DFT results

When perovskite cupric selenite (calculated at 600 K) is calculated with DFT-r2SCAN, the lattice thermal conductivity within one 100 nm grain (a) is 2.1 W/(m K), the lattice thermal conductivity within one 100 nm grain (b) is 3.1 W/(m K) and the lattice thermal conductivity within one 100 nm grain (c) is 1.8 W/(m K).
When PdPb2Br6 (P21/c, No. 14) (calculated at 300 K) is calculated with r2SCAN+rVV10, the lattice thermal conductivity within one 100 nm grain (a) is 0.38 W/(m K), the lattice thermal conductivity within one 100 nm grain (b) is 0.35 W/(m K) and the lattice thermal conductivity within one 100 nm grain (c) is 0.36 W/(m K).
When AlTeO3F (P21/c, No. 14) (calculated at 300 K) is calculated with DFT-r2SCAN, the lattice thermal conductivity within one 100 nm grain (a) is 5.4 W/(m K), the lattice thermal conductivity within one 100 nm grain (b) is 5.5 W/(m K) and the lattice thermal conductivity within one 100 nm grain (c) is 5.6 W/(m K).
When Co3Cr4(PO4)6 (P-1) (at 300 K) is calculated with r2SCAN+U, the lattice thermal conductivity within one 100 nm grain (a) is 4.5 W/(m K), the lattice thermal conductivity within one 100 nm grain (b) is 3.7 W/(m K) and the lattice thermal conductivity within one 100 nm grain (c) is 3.8 W/(m K).
When MoSnO2 (P2/c, No. 13) (calculated at 300 K) is calculated with r2SCAN+U+rVV10 (remark: metallic, and in good metals electrons carry most of the heat; the lattice part leaves out scattering by electrons, so may be too high), the lattice thermal conductivity within one 100 nm grain (a) is 3.4 W/(m K), the lattice thermal conductivity within one 100 nm grain (b) is 6.2 W/(m K) and the lattice thermal conductivity within one 100 nm grain (c) is 6.6 W/(m K).
We ran DFT-r2SCAN on LiErO2 (P21/c) (at 300 K) and found that its lattice thermal conductivity within one 100 nm grain (a) is 3.8 W/(m K), its lattice thermal conductivity within one 100 nm grain (b) is 3.9 W/(m K) and its lattice thermal conductivity within one 100 nm grain (c) is 3.5 W/(m K).
When tetragonal dicopper sulfide (calculated at 300 K) is calculated with DFT-r2SCAN, the lattice thermal conductivity within one 100 nm grain (a) is 0.98 W/(m K), the lattice thermal conductivity within one 100 nm grain (b) is 0.98 W/(m K) and the lattice thermal conductivity within one 100 nm grain (c) is 0.77 W/(m K).
We ran r2SCAN+U on CaNi3C4O12 (R32, No. 155) (calculated at 300 K) and found that its lattice thermal conductivity within one 100 nm grain (a) is 2.4 W/(m K), its lattice thermal conductivity within one 100 nm grain (b) is 2.4 W/(m K) and its lattice thermal conductivity within one 100 nm grain (c) is 2.8 W/(m K).